Simulation summary

Q: What does r²SCAN give for a (110)-oriented MgHfZrZn surface (P4mm) (t<sub>film</sub> = 6.5 Å)?
A: The average DOS within approximately ±0.2 eV of the Fermi level is 1.000 states/eV per atom.

Q: What does HSEsol give for a (010)-oriented La<sub>8</sub>Al<sub>2</sub>Ge surface (C2/m) (t<sub>film</sub> = 7.8 Å)?
A: The average DOS within approximately ±0.2 eV of the Fermi level is 0.867 states/eV per atom.

Q: What does GGA-PBEsol give for a (010)-oriented Ti<sub>3</sub>Pt<sub>2</sub>PdZn<sub>2</sub>Al surface (Amm2) (t<sub>film</sub> = 6.4 Å)?
A: The average DOS within approximately ±0.2 eV of the Fermi level is 1.106 states/eV per atom.

Q: What does r²SCAN give for a (11-20)-oriented In<sub>3</sub>Te surface (R-3m) (t<sub>film</sub> = 6.2 Å) (remark: doubtful)?
A: The average DOS within approximately ±0.2 eV of the Fermi level is 0.247 states/eV per atom.

Q: What does GGA-PBEsol give for a (10-11)-oriented Ca<sub>5</sub>Pb<sub>3</sub> surface (P6<sub>3</sub>/mcm) (t<sub>film</sub> = 7.8 Å)?
A: The average DOS within approximately ±0.2 eV of the Fermi level is 0.715 states/eV per atom.

Q: What does r²SCAN give for a (10-10)-oriented Mg<sub>3</sub>Y<sub>2</sub>Au<sub>4</sub> surface (P-3m1) (t<sub>film</sub> = 16.4 Å) (remark: doubtful: the cells may differ in a second way, such as a distortion that only some of them made, so their differences needn't come from the stated change)?
A: The average DOS within approximately ±0.2 eV of the Fermi level is 0.504 states/eV per atom.

Q: What does LDA give for a (11-20)-oriented BaIrGeO<sub>6</sub> surface (P312) (t<sub>film</sub> = 10.2 Å) (remark: not the ground state)?
A: The average DOS within approximately ±0.2 eV of the Fermi level is 0.526 states/eV per atom, the spin polarization ratio near the Fermi energy is 2.90 % and the largest local magnetic moment (spin contribution) is 1.154 Bohr magnetons.

Task: estimate the WC result for the (110) surface of Rh4Cu (I4/m) (12.6 Å film).
Answer: average DOS within approximately ±0.2 eV of the Fermi level 1.373 states/eV per atom